compound  space group  theory  remark  result
InNbTeO$_5$(TeO$_3$)  Pca2$_1$  r²SCAN  without LO-TO splitting  highest phonon wavenumber at q = 0 (without LO–TO splitting) 922 cm⁻¹
Y3AgO6  P-1  r²SCAN  -  shortest Ag–O distance 1.99 Å; shortest Y–O distance 2.21 Å